Simulation summary

amorphous SiO2 with 1.4 free OH per nm², etch step (*O)2SiF2 + HF(g) + NH3(g) → (*O)SiF3 + *OH + NH3(g) (HF breaking the Si-O back bond, with NH3 as the proton's relay; once the site has reacted with 1 HF), at the Si that starts bonded to F at 1.58, F at 1.58, O at 1.59 and O at 1.60 Å, whose 1.60 Å bond breaks, 1.45 nm² cell / rev-vdW-DF2//r2SCAN+rVV10 (remark: r2SCAN+rVV10 missed its lab check on barriers; a better way to the gas may need less; a higher saddle may lie on the way; no saddle was found; one patch of a glass that a learned potential made; one site of one small amorphous model; the surface is metastable, as it has a lower form) / activation barrier with respect to the path's initial configuration: 1.10 eV